{"compound": "wurtzite GaN with Ca on 8.33% of the cation sites and Nb on 4.17% of the cation sites", "system": "stress-free, one quasi-random Ga42Ca4Nb2N48 cell", "method": "r2SCAN+rVV10", "mean Born effective charge of gallium at right angles to the c axis [e]": 2.68, "mean Z*33 of Ga (3 ∥ c) [e]": 2.79, "mean Born effective charge of calcium at right angles to the c axis [e]": 2.22, "mean Z*33 of Ca (3 ∥ c) [e]": 2.33, "mean Born effective charge of niobium at right angles to the c axis [e]": 3.80, "mean Z*33 of Nb (3 ∥ c) [e]": 4.37}
{"compound": "GaN (wurtzite), Be content 25% and Zr content 25% of cation sites", "system": "fully relaxed, single Ga24Be12Zr12N48 SQS", "method": "r2SCAN+rVV10", "mean Born effective charge of gallium at right angles to the c axis [e]": 2.71, "mean Z*33 of Ga (3 ∥ c) [e]": 2.83, "mean Born effective charge of beryllium at right angles to the c axis [e]": 1.91, "mean Z*33 of Be (3 ∥ c) [e]": 1.82, "mean Born effective charge of zirconium at right angles to the c axis [e]": 4.00, "mean Z*33 of Zr (3 ∥ c) [e]": 4.69}